First-principles data

Au6 Pd1 Pt1 (space group P4/mmm) by EAM (force field) (remark: without LO-TO splitting) -> top optical phonon 141 cm-1
TiNbRu2 (space group P4/mmm), +2.4% shear strain between [110] and [001] by PBE+rVV10L -> density of states within about 0.2 eV of the Fermi level 0.801 states/eV per atom, mean Fermi velocity 3.261 10⁵ m/s
Al3 In1 N4 (space group P4̄3m), under 4.5 GPa by PET-MAD-S 1.6 (machine-learned potential) -> volume 11 Å³/atom
Ti₅Al₂C₃ MAX phase, (0001) in-plane biaxial strain of -3% by DFT (PBE) -> strain normal to the (0001) plane 1.409 %